DFT results

We ran r2SCAN, with a whole hole on SnAlCr2Ti4 (P-4m2) (element: Al, hole: whole) (remark: may be 1 to 2 eV off in a magnet with no gap) and found that its first inflection point of the Al K-edge with a full core hole is 1559.4 eV, its energy of the first absorption maximum at the aluminum K edge in the full-core-hole (FCH) approximation is 1565.6 eV and its position of the most intense feature in the aluminum K-edge spectrum calculated with a full 1s hole is 1565.6 eV.

We ran r2SCAN, with a whole hole on NbV3Cr4Al4 (P-3m1) (element: Al, hole: whole) (remark: may be 1 to 2 eV off in a magnet with no gap) and found that its first inflection point of the Al K-edge with a full core hole is 1559.0 eV, its energy of the first absorption maximum at the aluminum K edge in the full-core-hole (FCH) approximation is 1565.0 eV and its position of the most intense feature in the aluminum K-edge spectrum calculated with a full 1s hole is 1565.0 eV.

When alpha-AlLiH4 (element: Al, hole: whole) is calculated with r2SCAN, with a whole hole, the first inflection point of the Al K-edge with a full core hole is 1562.3 eV, the energy of the first absorption maximum at the aluminum K edge in the full-core-hole (FCH) approximation is 1562.7 eV, the full-core-hole (FCH) Al 1s photoabsorption cross section at the lowest-energy peak is 0.450 Mb and the position of the most intense feature in the aluminum K-edge spectrum calculated with a full 1s hole is 1562.7 eV.